First-principles data

We ran ωB97M-V//r²SCAN+rVV10 on the reaction C4H7O2* + H* → nPrCOOH at a full inhibitor layer of butanoic acid (bound by nPrCOOH + OH* → C4H7O2* + H2O; 4.5 per nm²) on amorphous Al2O3 with 7.2 OH per nm² (1.11 nm² cell) (remark: r2SCAN+rVV10 missed its lab check on layers' densities and losses; one patch of a glass that a learned potential made; the slab has a lower form) and found that its activation energy is 1.30 eV and its reaction energy ΔE, products in the adsorbed state is 1.06 eV. We ran harmonic transition-state theory on r²SCAN+rVV10//rev-vdW-DF2 on the bond-breaking step CO2* → CO* + O* on oxygen-precovered molybdenum (110), 6.2 O nm⁻² (1.12 nm² cell) (remark: the same calculation in rev-vdW-DF2 missed its lab check on clean surfaces' barriers; the layer rearranges into a higher form than its reference, and a lower one may exist) and found that its log10 k_f(200 °C) in s⁻¹ is 10.6, its log10 k_f(300 °C) in s⁻¹ is 11.1, its log10 k_f(400 °C) in s⁻¹ is 11.5 and its log10 of the reverse rate coefficient in s⁻¹ per surface site at 300 °C, for unit coverages of the reacting species is -3.8. We ran harmonic transition-state theory on optB88-vdW//rev-vdW-DF2 on the reaction Ru(Me-amd)2(CO)2* → Ru(CH3NC(CH3)NCH2)(Me-amd)(CO)2* + H* on Ru(0001) precovered with 5.0 H per nm² (1.59 nm² cell, Me-amd: N,N'-dimethylacetamidinate) (remark: the same calculation in rev-vdW-DF2 missed its lab check on clean surfaces' barriers; the search may have missed a lower arrangement of the layer; may be too fast, as any rise to the separated fragments isn't counted) and found that its log10 k_f(200 °C) in s⁻¹ is 6.6, its log10 k_f(300 °C) in s⁻¹ is 7.8, its log10 k_f(400 °C) in s⁻¹ is 8.7 and its log₁₀ of the reaction probability per gas-surface collision at 300 °C, without blocking by the layer is 0.0. When LaRhGe2 [Cmcm, #63] (r2SCAN structure, axes c < a < b) is calculated with LAK, the ballistic-limit conductance per cross-sectional area, current crossing the (001) plane is 0.638 ×10¹⁵ S/m², the ballistic-limit conductance per cross-sectional area, current crossing the (100) plane is 0.557 ×10¹⁵ S/m², the ballistic-limit conductance per cross-sectional area, current crossing the (010) plane is 0.258 ×10¹⁵ S/m², the ballistic-limit conductance per cross-sectional area, current crossing the (110) plane is 0.546 ×10¹⁵ S/m², the ballistic-limit conductance per cross-sectional area, current crossing the (101) plane is 0.594 ×10¹⁵ S/m² and the ballistic-limit conductance per cross-sectional area, current crossing the (011) plane is 0.624 ×10¹⁵ S/m². We ran PBE0-D3(BJ)//ωB97X-D3(BJ) on the gas-phase dissociative ionization e⁻ + WF5Cl → WF5⁺ + Cl + 2 e⁻ (remark: not checked against measurements) and found that its thermochemical reaction threshold ΔE(0 K) is 12.29 eV. We ran r²SCAN+rVV10 with HSE06 band edges on interstitial O in alpha-GeTe [R3m] (remark: a further charge may be stable; a lower state may be missing; this method missed its lab check) and found that its highest thermodynamically stable charge state is 0.00 e and its lowest charge state that is stable is -2 e. We ran rev-vdW-DF2 on SiHCl2* → SiCl2* + H* on Ni(111) (remark: this method missed its lab check; the saddle is mainly another motion than the bond's breaking) and found that its transition-state energy relative to the adsorbed reactant is 0.06 eV. We ran HISS on the molecular O2 interstitial defect in amorphous InZnO (In/Zn = 1/5) (mean over sites beside voids, Fermi level at the conduction band minimum, against O2 gas) (remark: a learned potential made the glass; not checked against measurements, and a related check on crystals missed; without dispersion; the sites that gave a value needn't be typical) and found that its defect formation energy, q = 0 is 1.46 eV.